{"formula": "exchange reaction MoO2F2(g) + SiH3N(CH3)2(g) → MoO2(N(CH3)2)F(g) + SiH3F(g)", "xc": "transition-state theory with Eckart tunneling on CCSD(T)//ωB97X-D3(BJ)", "remark": "not checked against measurements; overstated, as the saddle lies below the reactants; its basis overbinds saddles with such heavy atoms, so the barrier is probably too low", "base-10 logarithm of the limiting high-pressure rate constant k∞ in cm³ molecule⁻¹ s⁻¹ at 100 °C": -10.7, "base-10 logarithm of the limiting high-pressure rate constant k∞ in cm³ molecule⁻¹ s⁻¹ at 200 °C": -11.8, "base-10 logarithm of the limiting high-pressure rate constant k∞ in cm³ molecule⁻¹ s⁻¹ at 300 °C": -12.5, "base-10 logarithm of the limiting high-pressure rate constant k∞ in cm³ molecule⁻¹ s⁻¹ at 400 °C": -13.0}
{"formula": "abstraction reaction SiH2Cl2 + SiH3 → SiH2Cl + SiH3Cl in the gas phase", "xc": "transition-state theory with Eckart tunneling on PBE0-D3(BJ)//ωB97X-D3(BJ)", "base-10 logarithm of the limiting high-pressure rate constant k∞ in cm³ molecule⁻¹ s⁻¹ at 100 °C": -21.5, "base-10 logarithm of the limiting high-pressure rate constant k∞ in cm³ molecule⁻¹ s⁻¹ at 200 °C": -19.7, "base-10 logarithm of the limiting high-pressure rate constant k∞ in cm³ molecule⁻¹ s⁻¹ at 300 °C": -18.5, "base-10 logarithm of the limiting high-pressure rate constant k∞ in cm³ molecule⁻¹ s⁻¹ at 400 °C": -17.7}
{"formula": "gas-phase reaction WCl5 + SiF(OH)(OSiH3)2 → W(OSiF(OSiH3)2)Cl4 + HCl", "case": "second reactant: a molecular model of a silanol beside a fluoride; surface modeled: silica", "xc": "transition-state theory with Eckart tunneling on r²SCAN-D4//ωB97X-D3(BJ)", "remark": "not checked against measurements; overstated, as the saddle lies below the reactants; strong spin-orbit coupling is left out", "base-10 logarithm of the limiting high-pressure rate constant k∞ in cm³ molecule⁻¹ s⁻¹ at 100 °C": -15.8, "base-10 logarithm of the limiting high-pressure rate constant k∞ in cm³ molecule⁻¹ s⁻¹ at 200 °C": -16.0, "base-10 logarithm of the limiting high-pressure rate constant k∞ in cm³ molecule⁻¹ s⁻¹ at 300 °C": -16.1, "base-10 logarithm of the limiting high-pressure rate constant k∞ in cm³ molecule⁻¹ s⁻¹ at 400 °C": -16.1}
{"formula": "gas-phase protolysis Ir(acac)3 + HCl → Ir(acac)2Cl + Hacac", "case": "Hacac: acetylacetone (enol), acac: acetylacetonate", "xc": "transition-state theory with Eckart tunneling on PW6B95-D3(BJ)//ωB97X-D3(BJ)", "remark": "the same calculation in ωB97M-V missed its lab check on rates", "base-10 logarithm of the limiting high-pressure rate constant k∞ in cm³ molecule⁻¹ s⁻¹ at 100 °C": -29.0, "base-10 logarithm of the limiting high-pressure rate constant k∞ in cm³ molecule⁻¹ s⁻¹ at 200 °C": -25.6, "base-10 logarithm of the limiting high-pressure rate constant k∞ in cm³ molecule⁻¹ s⁻¹ at 300 °C": -23.3, "base-10 logarithm of the limiting high-pressure rate constant k∞ in cm³ molecule⁻¹ s⁻¹ at 400 °C": -21.7}
{"formula": "gas-phase oxidative addition WCp2 + SiH2Cl2 → WH(SiHCl2)Cp2", "xc": "transition-state theory with Eckart tunneling on r²SCAN-D4//ωB97X-D3(BJ)", "remark": "the same calculation in ωB97M-V missed its lab check on rates; part of the path wasn't followed, so the barrier may be higher; needs a change of spin, so may be far slower; overstated, as the saddle lies below the reactants; may be far slower at low pressure; strong spin-orbit coupling is left out", "decadic logarithm of the infinite-pressure rate coefficient in cm³ s⁻¹ molecule⁻¹ for the triplet route at 100 °C": -14.5, "decadic logarithm of the infinite-pressure rate coefficient in cm³ s⁻¹ molecule⁻¹ for the triplet route at 200 °C": -14.7, "decadic logarithm of the infinite-pressure rate coefficient in cm³ s⁻¹ molecule⁻¹ for the triplet route at 300 °C": -14.8, "decadic logarithm of the infinite-pressure rate coefficient in cm³ s⁻¹ molecule⁻¹ for the triplet route at 400 °C": -14.8}
{"formula": "gas-phase protolysis Ru(EtCp)(dmpd) + CH3OH → Ru(CH3O)(dmpd) + EtCpH", "case": "EtCpH: 1-ethylcyclopentadiene, dmpd: 2,4-dimethylpentadienyl", "xc": "transition-state theory with Eckart tunneling on PW6B95-D3(BJ)//ωB97X-D3(BJ)", "remark": "the same calculation in ωB97M-V missed its lab check on rates", "base-10 logarithm of the limiting high-pressure rate constant k∞ in cm³ molecule⁻¹ s⁻¹ at 100 °C": -38.5, "base-10 logarithm of the limiting high-pressure rate constant k∞ in cm³ molecule⁻¹ s⁻¹ at 200 °C": -33.5, "base-10 logarithm of the limiting high-pressure rate constant k∞ in cm³ molecule⁻¹ s⁻¹ at 300 °C": -30.2, "base-10 logarithm of the limiting high-pressure rate constant k∞ in cm³ molecule⁻¹ s⁻¹ at 400 °C": -27.9}
{"formula": "the gas-phase ligand exchange IrF6 + AlCl3 → IrClF5 + AlCl2F", "xc": "transition-state theory with Eckart tunneling on r²SCAN-D4//ωB97X-D3(BJ)", "remark": "not checked against measurements; the pair may be trapped as a complex; strong spin-orbit coupling is left out", "base-10 logarithm of the limiting high-pressure rate constant k∞ in cm³ molecule⁻¹ s⁻¹ at 100 °C": -23.7, "base-10 logarithm of the limiting high-pressure rate constant k∞ in cm³ molecule⁻¹ s⁻¹ at 200 °C": -21.5, "base-10 logarithm of the limiting high-pressure rate constant k∞ in cm³ molecule⁻¹ s⁻¹ at 300 °C": -20.1, "base-10 logarithm of the limiting high-pressure rate constant k∞ in cm³ molecule⁻¹ s⁻¹ at 400 °C": -19.0}
{"formula": "gas-phase reaction Al(CH3)3 + Si(OCH3)(OSiH3)3 → Al(CH3O)(CH3)2 + Si(CH3)(OSiH3)3", "case": "second reactant: a molecular model of a methoxy group; surface modeled: silica", "xc": "transition-state theory with Eckart tunneling on r²SCAN-D4//ωB97X-D3(BJ)", "remark": "not checked against measurements", "base-10 logarithm of the limiting high-pressure rate constant k∞ in cm³ molecule⁻¹ s⁻¹ at 100 °C": -20.3, "base-10 logarithm of the limiting high-pressure rate constant k∞ in cm³ molecule⁻¹ s⁻¹ at 200 °C": -19.6, "base-10 logarithm of the limiting high-pressure rate constant k∞ in cm³ molecule⁻¹ s⁻¹ at 300 °C": -19.0, "base-10 logarithm of the limiting high-pressure rate constant k∞ in cm³ molecule⁻¹ s⁻¹ at 400 °C": -18.6}
{"formula": "gas-phase protolysis Ru(C2H5)Cp(CO)2 + N2H4 → Ru(NH2NH)Cp(CO)2 + C2H6", "xc": "transition-state theory with Eckart tunneling on ωB97M-V//ωB97X-D3(BJ)", "remark": "this method missed its lab check on rates", "base-10 logarithm of the limiting high-pressure rate constant k∞ in cm³ molecule⁻¹ s⁻¹ at 100 °C": -45.8, "base-10 logarithm of the limiting high-pressure rate constant k∞ in cm³ molecule⁻¹ s⁻¹ at 200 °C": -39.5, "base-10 logarithm of the limiting high-pressure rate constant k∞ in cm³ molecule⁻¹ s⁻¹ at 300 °C": -35.2, "base-10 logarithm of the limiting high-pressure rate constant k∞ in cm³ molecule⁻¹ s⁻¹ at 400 °C": -32.1}
{"formula": "gas-phase formation of TiCl3I and HCl from TiCl4 and HI by protonolysis", "xc": "transition-state theory with Eckart tunneling on ωB97M-V//ωB97X-D3(BJ)", "remark": "this method missed its lab check on rates", "base-10 logarithm of the limiting high-pressure rate constant k∞ in cm³ molecule⁻¹ s⁻¹ at 100 °C": -23.1, "base-10 logarithm of the limiting high-pressure rate constant k∞ in cm³ molecule⁻¹ s⁻¹ at 200 °C": -20.8, "base-10 logarithm of the limiting high-pressure rate constant k∞ in cm³ molecule⁻¹ s⁻¹ at 300 °C": -19.3, "base-10 logarithm of the limiting high-pressure rate constant k∞ in cm³ molecule⁻¹ s⁻¹ at 400 °C": -18.2}
{"formula": "gas-phase oxidative addition of NH3 to RhCl(PF3) to form RhH(NH2)Cl(PF3)", "xc": "transition-state theory with Eckart tunneling on CCSD(T)//ωB97X-D3(BJ)", "remark": "the same calculation in ωB97M-V missed its lab check on rates; needs a change of spin, so may be far slower; may be far slower at low pressure; its basis overbinds saddles with such heavy atoms, so the barrier is probably too low", "decadic logarithm of the infinite-pressure rate coefficient in cm³ s⁻¹ molecule⁻¹ for the singlet route at 100 °C": -11.4, "decadic logarithm of the infinite-pressure rate coefficient in cm³ s⁻¹ molecule⁻¹ for the singlet route at 200 °C": -11.9, "decadic logarithm of the infinite-pressure rate coefficient in cm³ s⁻¹ molecule⁻¹ for the singlet route at 300 °C": -12.1, "decadic logarithm of the infinite-pressure rate coefficient in cm³ s⁻¹ molecule⁻¹ for the singlet route at 400 °C": -12.3}
{"formula": "gas-phase silylation Rh(acac)(cod) + SiH4 → Rh(SiH3)(cod) + Hacac", "case": "Hacac: acetylacetone (enol), acac: acetylacetonate, cod: 1,5-cyclooctadiene", "xc": "transition-state theory with Eckart tunneling on PBE0-D3(BJ)//ωB97X-D3(BJ)", "remark": "not checked against measurements", "base-10 logarithm of the limiting high-pressure rate constant k∞ in cm³ molecule⁻¹ s⁻¹ at 100 °C": -25.7, "base-10 logarithm of the limiting high-pressure rate constant k∞ in cm³ molecule⁻¹ s⁻¹ at 200 °C": -22.9, "base-10 logarithm of the limiting high-pressure rate constant k∞ in cm³ molecule⁻¹ s⁻¹ at 300 °C": -21.0, "base-10 logarithm of the limiting high-pressure rate constant k∞ in cm³ molecule⁻¹ s⁻¹ at 400 °C": -19.7}
{"formula": "gas-phase silylation Ru(CH3)Cp(CO)2 + SiH4 → Ru(SiH3)(CH3)(CO)2 + CpH", "xc": "transition-state theory with Eckart tunneling on PBE0-D3(BJ)//ωB97X-D3(BJ)", "remark": "not checked against measurements; part of the path wasn't followed, so the barrier may be higher", "base-10 logarithm of the limiting high-pressure rate constant k∞ in cm³ molecule⁻¹ s⁻¹ at 100 °C": -33.9, "base-10 logarithm of the limiting high-pressure rate constant k∞ in cm³ molecule⁻¹ s⁻¹ at 200 °C": -29.4, "base-10 logarithm of the limiting high-pressure rate constant k∞ in cm³ molecule⁻¹ s⁻¹ at 300 °C": -26.4, "base-10 logarithm of the limiting high-pressure rate constant k∞ in cm³ molecule⁻¹ s⁻¹ at 400 °C": -24.3}
{"formula": "gas-phase ligand exchange between WF6 and TiCl4 to form WClF5 and TiCl3F", "xc": "transition-state theory with Eckart tunneling on PW6B95-D3(BJ)//ωB97X-D3(BJ)", "remark": "not checked against measurements", "base-10 logarithm of the limiting high-pressure rate constant k∞ in cm³ molecule⁻¹ s⁻¹ at 100 °C": -22.6, "base-10 logarithm of the limiting high-pressure rate constant k∞ in cm³ molecule⁻¹ s⁻¹ at 200 °C": -21.0, "base-10 logarithm of the limiting high-pressure rate constant k∞ in cm³ molecule⁻¹ s⁻¹ at 300 °C": -19.9, "base-10 logarithm of the limiting high-pressure rate constant k∞ in cm³ molecule⁻¹ s⁻¹ at 400 °C": -19.1}
{"formula": "gas-phase abstraction Ir(EtCp)(chd) + CH3 → Ir(cyclo[C(CH2CH2)CHCHCHCH])(chd) + CH4", "case": "chd: 1,3-cyclohexadiene", "xc": "transition-state theory with Eckart tunneling on ωB97M-V//ωB97X-D3(BJ)", "remark": "not checked against measurements", "base-10 logarithm of the limiting high-pressure rate constant k∞ in cm³ molecule⁻¹ s⁻¹ at 100 °C": -20.5, "base-10 logarithm of the limiting high-pressure rate constant k∞ in cm³ molecule⁻¹ s⁻¹ at 200 °C": -19.2, "base-10 logarithm of the limiting high-pressure rate constant k∞ in cm³ molecule⁻¹ s⁻¹ at 300 °C": -18.3, "base-10 logarithm of the limiting high-pressure rate constant k∞ in cm³ molecule⁻¹ s⁻¹ at 400 °C": -17.5}
{"formula": "the gas-phase addition MoO2F2 + H2 → Mo(OH)2F2", "xc": "transition-state theory with Eckart tunneling on PBE0-D3(BJ)//ωB97X-D3(BJ)", "remark": "not checked against measurements; needs a change of spin, so may be far slower; may be far slower at low pressure; a path in another spin may be far faster", "decadic logarithm of the infinite-pressure rate coefficient in cm³ s⁻¹ molecule⁻¹ for the singlet route at 100 °C": -37.2, "decadic logarithm of the infinite-pressure rate coefficient in cm³ s⁻¹ molecule⁻¹ for the singlet route at 200 °C": -32.6, "decadic logarithm of the infinite-pressure rate coefficient in cm³ s⁻¹ molecule⁻¹ for the singlet route at 300 °C": -29.2, "decadic logarithm of the infinite-pressure rate coefficient in cm³ s⁻¹ molecule⁻¹ for the singlet route at 400 °C": -26.8}